Computed values

[PBEsol+U] tetragonal yttrium disilicide, gadolinium dopant on an yttrium site, 1/10 substitution: electronic density of states near the Fermi level (within about 0.4 eV) = 0.434 states/eV per atom, spin polarization P close to the Fermi level = 0.15 %, total magnetic moment per cell = 7.097 μB, maximum local spin moment = 6.914 μB